DFT results

Within HSE06 at r2SCAN's lattice, a chromium–aluminum defect pair (Cr$_\text{i}$–Al$_\text{Si}$) in diamond cubic Si (charge +1, Cs but nearly C3v symmetry) is found to have a length of the shortest Al–Si bond at the defect center in a supercell of 64 lattice sites with single-k-point sampling of 2.346 Å.